Simulation summary

crystal; case; theory; remark; result
Nb in place of one Si atom 3.0 Å below the Si-terminated NiSi2(111) surface; -; rev-vdW-DF2; this method missed its lab check on pure metals; "Nb_Si defect formation energy with chemical potentials from solid Nb and solid Si 0.43 eV; impurity segregation energy, E(this site) − E(same site type 4.6 Å deep) -0.20 eV"
clean NiAl(110) surface; "C atom (bonded to H, 2 C and Mg; one of 5 alike) of intact adsorbed MgCp2, areal coverage of 1.08 per square nanometer"; r2SCAN ΔSCF on r2SCAN+rVV10 geometries; "its lab check passed, but had no case like this; partly dissociated, with a bond stretched by over 18%"; C 1s core-level binding energy relative to EF (calibrated against one experimental peak) 284.20 eV
the aqueous cleavage of the B-O bond of B(OH)2-OSi(OH)3 (a cluster model of borosilicate glass) by water (helped by H3PO4); 3 further explicit waters, etchant at 1 mol/L, associative path; r2SCAN-D4/SMD//B3LYP-D4; "this method missed its lab check; the change with temperature is unreliable"; "decadic logarithm of the Eyring–Polanyi rate per bond in s⁻¹ at 80 °C with etchant at 1 mol dm⁻³ 4.1; decadic logarithm of the Eyring–Polanyi rate per bond in s⁻¹ at 160 °C with etchant at 1 mol dm⁻³ 3.7"
ZrO₂:Be (Pca2₁, 3.12% cation-site substitution, 1.56% of O sites vacant for charge balance); unstressed, disorder represented by a single Zr₃₁BeO₆₃ quasirandom cell; r2SCAN+rVV10; -; "one third of the trace of the static dielectric tensor at fixed strain 25.6; static dielectric constant along the long a axis at fixed strain 21.3; strain-clamped static dielectric constant εbb 26.9; εc at fixed strain (static, polar axis) 28.8"